Calculated properties

With PBEsol, we obtain for MgCdS2 (R3m) a V/N of 24 Å^3/atom.
With r²SCAN, we obtain for CsHF (C2/m) a lowest optical phonon frequency at Γ (imaginary shown as negative) of 34.32 cm-1, an average high-frequency dielectric constant of 2.061 and an orientationally averaged refractive index in the long-wavelength limit of 1.435.